First-principles data

Within PBEsol, the (10-10) facet of Al6MnSi2 (No. 189) (17.7 Å film) is found to have an E_surf of 1.11 J/m².
Within MS2, S2SnSr (No. 8) is found to have a calculated energy band gap of 0.52 eV.
Within LMBJ, the Al_In defect in Ca3InNa3P4 (No. 186) (1 in 4) is found to have a calculated widest DOS gap near the Fermi level E_F of 1.965 eV and a calculated highest occupied to lowest unoccupied eigenvalue gap of 1.965 eV.
A neutral Mo vacancy (next to 3 N) in Ti2Mo6CN3 (C2) (36-atom cell) was studied in MS-PBEl, where its near-Fermi-level density of states (DOS, window half-width ≈ 0.4 eV) equals 0.500 states/eV per atom.
The (001) facet of AlTa6W5 (No. 71) (13.6 Å film) was studied in PBEsol, where its E_surf equals 3.19 J/m².
In substituting for Mg (site 1 of 2) in Mg3Pt12Ag (P4/mmm) (1 in 6) was studied in r²SCAN+SOC, where its near-Fermi-level density of states (DOS, window half-width ≈ 0.4 eV) equals 0.749 states/eV per atom.
Within r²SCAN, the (001) facet of Eu5Pd2 (No. 15) (3.8 Å film) is found to have a near-Fermi-level density of states (DOS, window half-width ≈ 0.2 eV) of 0.809 states/eV per atom, a spin polarization near the Fermi level of 23.58 % and a highest spin moment of any atom of 7.032 μ_B.
The (11-20) facet of InSn2Te3 (No. 164) (6.6 Å film) was studied in r²SCAN (remark: doubtful), where its near-Fermi-level density of states (DOS, window half-width ≈ 0.2 eV) equals 0.322 states/eV per atom.
The (100) facet of F6MnNaRb2 (No. 139) (5.9 Å film) was studied in HSE06, where its highest spin moment of any atom equals 3.426 μ_B.
Within HSE06, the (010) surface of Mg6SSe5 (C2/m) (11.5 Å film) is found to have an E_surf of 0.72 J/m².
MnPtS3Se (No. 6) was studied in r²SCAN+rVV10 (remark: not the ground state), where its average distance from Se to its 3 nearest neighbors equals 2.490 angstrom and its average distance from S to its 3 nearest neighbors equals 2.375 angstrom.
Within r²SCAN, the (11-20) facet of BiCl6Li2Rb (No. 148) (13.1 Å film) (remark: doubtful: the cells may differ in a second way, such as a distortion that only some of them made, so their differences needn't come from the stated change) is found to have an ionisation energy of 7.15 eV.
The Sn_In defect (next to 1 As and 3 Sb) in Al4AsIn2Sb5 (No. 1) (1 in 4) was studied in SevenNet-0 (machine-learned potential), where its substitution energy E_sub equals 0.30 eV.
The F_i^0 defect in S8Ta2VW (No. 25) (24-atom cell) was studied in HISS, where its net μ_spin per cell equals 1 μ_B and its highest spin moment of any atom equals 1.522 μ_B.
Within HSE06+D3(BJ), a two-dimensional (2D) nanosheet of CdISb (No. 11) (2 layers) is found to have a calculated energy band gap of 0.85 eV.
Within r²SCAN, the Ni_Co defect in CoFeSi (No. 189) (1 in 9) is found to have a unit-cell parameter a of 5.915 angstrom, a unit cell dimension c of 3.379 angstrom, an average bond length at the dopant site (4 nearest neighbors) of 2.272 angstrom and a volume change per atom of -0.012 %.